Q: What does vdW-DF2 give for the (10$\bar{1}$0) hexagonal Zr$_3$IrNi$_2$Zn$_3$ surface in P$\bar{6}$2m (film thickness 12.2 Å)?
A: The density of states N(E) averaged over approximately E$_F$ ± 0.2 eV is 0.842 states/eV per atom.